With LDA, we obtain for a two-dimensional structure of chromium silicon telluride (space group No. 148) (2L) an electron affinity of 4.83 eV. With PBEsol, we obtain for substitutional Hf on the Ti site (site 2 of 2) in PtIrTi2Si4 (space group No. 6) (substituted fraction x = 1/8) a lattice constant a of 4.664 Å, a lattice constant b of 3.822 Å, a lattice constant c of 6.434 Å, a mean distance from the doped site to its 7 nearest neighbours of 2.640 Å and a change in volume per atom of 1.081 %. Calculations on a neutral In-site vacancy (4-fold site) in In3Te4 (space group No. 227) (In-rich environment, 28 atoms per supercell) with PBEsol yield a formation energy of 0.13 eV. With PBEsol, we obtain for a neutral La self-interstitial in LaMg4Ba (space group No. 216) (24-atom supercell, referenced to the pure elements) a formation energy of 1.60 eV. With r2SCAN, we obtain for the CaF2-type nickel disilicide(111) surface (t_film = 15.6 Å) a density of states at the Fermi level of 0.334 states/eV per atom. With HSE06@PBE, we obtain for a two-dimensional structure of ordered GaTe0.5Se0.5 (remark: doubtful) an ionization energy of 5.87 eV. With PBEsol, we obtain for GeSiC (space group No. 156) a lattice constant a of 3.304 Å and a lattice constant c of 8.744 Å. Calculations on substitutional Se on the C site in α-tungsten carbide (-3% biaxial strain in the (0001) plane, 1/18 doping) with LAK (remark: doubtful: it includes the strain energy of another functional's geometry) yield a substitution energy of 5.20 eV. With PBEsol, we obtain for the L12 In3Sc(111) surface (t_film = 7.7 Å) a surface energy of 0.79 J/m². With PBEsol, we obtain for Ga2NP (space group No. 156) a volume of 15.5 Å³ per atom. Calculations on ordered LuTa0.5Nb0.5O4 (space group No. 3) with SevenNet-0 (machine-learned potential) (remark: doubtful: it relaxed to a cell whose proportions differ from the given one's by over 8%) yield a volume of 12.6 Å³ per atom. With SevenNet-l3i5 (machine-learned potential), we obtain for the Al4CuRu(11-20) surface (space group No. 166) (t_film = 8.2 Å) a surface energy of 1.26 J/m². With rev-vdW-DF2, we obtain for a two-dimensional structure of 3R-molybdenum ditelluride (4L) a mean distance to the nearest neighbour of 2.738 Å, a height between the outermost atoms of 24.87 Å and a mean spacing of the layers of 7.081 Å. With PET-MAD-S 1.6 (machine-learned potential), we obtain for the ordered Cd0.2Zn0.8S0.8Se0.2(11-20) surface (space group No. 160) (t_film = 3.9 Å) a surface energy of 0.39 J/m². Calculations on the CoFe4(001) surface (space group No. 139) (t_film = 7.0 Å) with LDA (remark: doubtful: it includes the strain energy of another functional's geometry) yield a surface energy of 3.35 J/m². With PET-OMat-S (machine-learned potential), we obtain for the CrB-type calcium monosilicide(100) surface (t_film = 4.5 Å) a surface energy of 0.79 J/m².